Sc6BC (P2/c, No. 13) ((2,2) superlattice) was studied in PBEsol, where its average nearest-neighbor distance around C (CN = 6) equals 2.246 Å and its average nearest-neighbor distance around B (CN = 6) equals 2.370 Å.
Within r²SCAN, MgLa2CN (Cmme, No. 67) ((2,2) superlattice) is found to have an average nearest-neighbor distance around C (CN = 6) of 2.610 Å.